Within r²SCAN, Ta3Nb5 (P4/mmm) is found to have a states at Fermi level with spin-orbit coupling of 1.41 per eV per atom and a cohesive energy with spin-orbit coupling of 6.79 eV/atom. Within r²SCAN, Ga3 Ge2 Pt1 Sc3 (P-62m, No. 189) is found to have a states at Fermi level with spin-orbit coupling of 0.51 per eV per atom. Ge1 Hf1 Rh1 (Pnma, No. 62) was studied in r²SCAN, where its states at Fermi level with spin-orbit coupling equals 0.64 per eV per atom. Within r2SCAN+rVV10, Ba3Ta2S7 (I4/mmm) is found to have a states at Fermi level with spin-orbit coupling of 0.21 per eV per atom. Fe9 Hf1 Nb2 (R-3m, No. 166) was studied in r²SCAN, where its states at Fermi level with spin-orbit coupling equals 0.66 per eV per atom and its cohesive energy with spin-orbit coupling equals 5.05 eV/atom. Hf1 In2 Nb1 (P4/mmm, No. 123) was studied in r²SCAN, where its states at Fermi level with spin-orbit coupling equals 0.45 per eV per atom. Nb3 Sn1 V8 (P3m1, No. 156) was studied in r²SCAN, where its states at Fermi level with spin-orbit coupling equals 0.86 per eV per atom. Within r²SCAN, Ag2 Sn1 Zn1 (P4/mmm, No. 123) is found to have a states at Fermi level with spin-orbit coupling of 0.30 per eV per atom. Al16 Fe3 Hf4 (P4/mmm, No. 123) was studied in r²SCAN, where its states at Fermi level with spin-orbit coupling equals 0.29 per eV per atom and its cohesive energy with spin-orbit coupling equals 4.45 eV/atom. Within r²SCAN, Ba1 Mg1 Pt1 Zn2 (Imm2, No. 44) is found to have a states at Fermi level with spin-orbit coupling of 0.48 per eV per atom. Pd3BiTe (P2/m) was studied in r²SCAN, where its states at Fermi level with spin-orbit coupling equals 0.61 per eV per atom. La2 Ni1 Pd1 Sb2 (P-6m2, No. 187) was studied in r²SCAN, where its states at Fermi level with spin-orbit coupling equals 0.26 per eV per atom.